intermetallic MgRh2Ga4 (P42/mnm) was studied in r2SCAN, where its volume per atom equals 15.9 Å³/atom.
lanthanum tin germanide (La6SnGe2) (Immm) was studied in r2SCAN, where its volume per atom equals 31.7 Å³/atom.